First-principles data

At the r²SCAN+rVV10 level, NiGaInScO$_6$ (R3) shows a density of states within about 0.2 eV of the Fermi level of 0.440 states/eV per atom, a spin polarisation near the Fermi level of 100 % and a largest spin moment on one atom of 0.984 μB.
At the DFT (PBEsol) level, Ca$_4$P$_2$HBr (R$\bar{3}$m) shows a hole mass (harmonic mean over directions) of 0.822 m_e, a shear modulus (Hill average) of 20.76 GPa, a Young's modulus (Hill average) of 51.76 GPa, an elastic constant C11 of 76.11 GPa and an elastic constant C12 of 28.81 GPa.